C₁₀H₁₈Al₂N₂O₁₂ (C2) | r2SCAN+rVV10 | C 2p orbital occupancy per atom: 2.5 | centroid of the occupied C 2p PDOS (E_VBM = 0): -4.95 eV | O 2p orbital occupancy per atom: 4.9 | centroid of the occupied O 2p PDOS (E_VBM = 0): -3.16 eV
Y₄RuSe₃ (Cmmm) | r2SCAN meta-GGA | Y 4d orbital occupancy per atom: 2.0 | mean energy of the filled yttrium 4d states measured from the Fermi level: -3.10 eV | Ru 4d orbital occupancy per atom: 7.6 | mean energy of the filled ruthenium 4d states measured from the Fermi level: -2.00 eV | Se 4p orbital occupancy per atom: 4.7 | mean energy of the filled selenium 4p states measured from the Fermi level: -4.58 eV
C₄H₁₀CaN₈O₆ (P-1) | r2SCAN+rVV10 | C 2p orbital occupancy per atom: 2.1 | centroid of the occupied C 2p PDOS (E_VBM = 0): -6.24 eV | O 2p orbital occupancy per atom: 5.0 | centroid of the occupied O 2p PDOS (E_VBM = 0): -4.21 eV | N 2p orbital occupancy per atom: 3.2 | centroid of the occupied N 2p PDOS (E_VBM = 0): -4.94 eV
UV₂Se₆ (C2/m) | r2SCAN+rVV10 | U 6d orbital occupancy per atom: 2.7 | U 5f orbital occupancy per atom: 2.8 | mean energy of the filled uranium 5f states measured from the Fermi level: -0.82 eV | V 3d orbital occupancy per atom: 3.7 | mean energy of the filled vanadium 3d states measured from the Fermi level: -1.80 eV | Se 4p orbital occupancy per atom: 4.4
Nb(PF₆)F₄ (P-1) | r2SCAN+rVV10 | Nb 4d orbital occupancy per atom: 2.2 | centroid of the occupied Nb 4d PDOS (E_VBM = 0): -3.45 eV | P 3p orbital occupancy per atom: 0.8 | centroid of the occupied P 3p PDOS (E_VBM = 0): -5.44 eV | F 2p orbital occupancy per atom: 5.5 | centroid of the occupied F 2p PDOS (E_VBM = 0): -2.16 eV
La₂MnO₂Se₂ (Cmc2₁) | r2SCAN meta-GGA | La 5d orbital occupancy per atom: 1.3 | centroid of the occupied La 5d PDOS (E_VBM = 0): -3.32 eV | La 4f orbital occupancy per atom: 0.2 | centroid of the occupied La 4f PDOS (E_VBM = 0): -2.48 eV | Mn 3d orbital occupancy per atom: 5.3 | centroid of the occupied Mn 3d PDOS (E_VBM = 0): -2.72 eV
Sc₄Mg₅Co₂ (P2/m) | r2SCAN meta-GGA | Sc 3d orbital occupancy per atom: 2.1 | mean energy of the filled scandium 3d states measured from the Fermi level: -1.44 eV | Co 3d orbital occupancy per atom: 8.0 | mean energy of the filled cobalt 3d states measured from the Fermi level: -1.91 eV
Cr(BF₄)Cl (C2/m) | r2SCAN+U+rVV10 | Cr 3d orbital occupancy per atom: 4.4 | centroid of the occupied Cr 3d PDOS (E_VBM = 0): -1.12 eV | B 2p orbital occupancy per atom: 0.8 | centroid of the occupied B 2p PDOS (E_VBM = 0): -8.32 eV | Cl 3p orbital occupancy per atom: 5.5 | centroid of the occupied Cl 3p PDOS (E_VBM = 0): -3.08 eV